{"formula": "aluminium monoselenide (AlSe)", "case": "two-dimensional crystal, ε = +1.5% along the shortest lattice translation, zero transverse strain", "xc": "PBEsol+D3(BJ)", "electron affinity [eV]": 3.57}
{"formula": "ZrSnS4", "case": "sheet", "xc": "RPBE", "electron affinity [eV]": 6.14}
{"formula": "calcium diiodide (CaI2)", "case": "two-dimensional crystal, constrained to the PbI2 lattice", "xc": "GGA-PBEsol", "electron affinity [eV]": 2.86}
{"formula": "boron monophosphide (BP)", "case": "two-dimensional crystal", "xc": "GGA-PBE", "electron affinity [eV]": 4.23}
{"formula": "SnSSe", "case": "two-dimensional crystal", "xc": "HSE", "remark": "doubtful", "electron affinity [eV]": 5.47}
{"formula": "As2SeS2", "case": "two-dimensional crystal", "xc": "HSE", "electron affinity [eV]": 3.42}
{"formula": "chromic bromide (CrBr3)", "case": "two-dimensional crystal", "xc": "HSE", "electron affinity [eV]": 4.58}
{"formula": "CdPSe3", "case": "sheet", "xc": "LDA", "electron affinity [eV]": 4.48}
{"formula": "ordered GaSe0.75S0.25", "case": "two-dimensional crystal", "xc": "HSE06@PBE", "remark": "doubtful", "electron affinity [eV]": 3.41}
{"formula": "W2S3Se", "case": "sheet, +2% uniaxial strain along a shortest lattice vector", "xc": "HSE", "remark": "doubtful", "electron affinity [eV]": 3.59}
{"formula": "diantimony tritelluride (Sb2Te3)", "case": "two-dimensional crystal", "xc": "HSE", "electron affinity [eV]": 4.14}
{"formula": "ScSbSeTe2", "case": "two-dimensional crystal", "xc": "GGA-PBEsol", "remark": "doubtful", "electron affinity [eV]": 4.88}